{"compound": "low-k organosilicate glass (SiCOH) with a 1:1 CH3:Si ratio (Si22C22O33H66 supercell)", "system": "reaction Si-CH3 + H2 → Si-H + CH4 of one molecule with one Si-CH3 bond, one bond chosen as representative, 1.85 Å long, coordination 3 O + 1 C at the attacked Si and 3 H + 1 Si at the leaving C, angles to the bond at that C 110°, 111°, 112°", "method": "PBE0-D3(BJ) on r2SCAN+rVV10 geometries", "remark": "the same calculation in r2SCAN+rVV10 missed its lab check on reaction energies; the glass is a bond-switching model", "reaction energy (from the free gas and the empty glass, with the by-product removed to the gas, negative if favourable) [eV]": -0.08}
{"compound": "surface step CH2CCH* + O* → CH2CC* + OH* on the (111) face of copper", "method": "RPBE//rev-vdW-DF2", "remark": "not checked against measurements", "reaction energy (each species adsorbed separately) [eV]": -0.16}